Calculated properties

- scandium nickel silicide (ScNi$_{2}$Si$_{2}$) [No. 139]: LDA+U volume per atom 13 Å³ per atom
- ordered Cd$_{0.25}$Zn$_{0.75}$S [No. 160], at a pressure of 3 GPa: DFT (PBEsol) volume per atom 20 Å³ per atom